Calculated properties

VASP (PBEsol) predicts that WSe₂ grown at 1050 °C (anion share 0.3) with Ta at a doping level of 10^20 cm⁻³ has a log10 of the holes per cm³ of 20.00, an acceptor level of 0.0789 eV, a log10 of the solubility per cm³ of 21.18 and a supersaturation of -0.720 eV.
VASP (PBEsol with hybrid band edges) gives GaAs doped to 10^17 cm⁻³ with beryllium, grown at 650 °C in 10^−1 bar of hydrogen with the anion chemical potential a fraction 0.8 of the way from the anion-poor to the anion-rich limit, and subsequently annealed at 550 °C a log10 of the holes per cm³ of 16.98, an acceptor level of 0.0202 eV and a supersaturation of -1.03 eV.
Our DFT code (r²SCAN) predicts that MoTe₂ grown at 650 °C (anion share 0.3) with Nb at a doping level of 10^18.5 cm⁻³ has a log10 of the holes per cm³ of 18.35, an acceptor level of 0.0649 eV, a log10 of the solubility per cm³ of 20.89 and a supersaturation of -0.774 eV.
VASP (PBEsol with hybrid band edges) predicts that ZnTe grown at 570 °C (anion share 1) with Li at a doping level of 10^16 cm⁻³ has a log10 of the holes per cm³ of 16.33, a log10 of the solubility per cm³ of 19.99 and a supersaturation of -0.758 eV.
VASP (PBEsol with hybrid band edges) predicts that CuI grown at 200 °C (anion share 1) with S at a doping level of 10^15.1 cm⁻³ has a log10 of the holes per cm³ of 19.03, an acceptor level of 0.327 eV, a log10 of the compensating charge per cm³ of 16.12, a log10 of the solubility per cm³ of 17.54 and a supersaturation of -0.115 eV.
VASP (PBEsol with hybrid band edges) gives ZnTe–MgTe alloy (3% MgTe) doped with P to 10^18.3 cm⁻³, grown at 1000 °C, anion share 0.55 and a hydrogen partial pressure of 10^0 bar, with a post-growth anneal at 450 °C a log10 of the holes per cm³ of 18.08, a log10 of the compensating charge per cm³ of 15.23, a log10 of the solubility per cm³ of 19.07 and a supersaturation of -0.400 eV.
HSE06 defect energies with mass action predicts that WS₂ doped to 10^20.7 cm⁻³ with tantalum, grown at 800 °C in 10^−3.5 bar of hydrogen with the anion chemical potential a fraction 0.7 of the way from the anion-poor to the anion-rich limit, and subsequently annealed at 425 °C (remark: hydrogen from H2 or its compound with the anion, whichever gives it the lower chemical potential) has a log10 of the holes per cm³ of 20.70 and a supersaturation of 0.114 eV.
VASP (PBEsol with hybrid band edges) gives calcium-doped CuScO₂ with a dopant concentration of 10^18 cm⁻³, annealed at 400 °C after growth at 600 °C, an anion share of 0, a copper share of 1 and a hydrogen partial pressure of 10^−1 bar (remark: hydrogen from H2 or its compound with the anion, whichever gives it the lower chemical potential) a log10 of the holes per cm³ of 17.31 and a supersaturation of -0.0571 eV.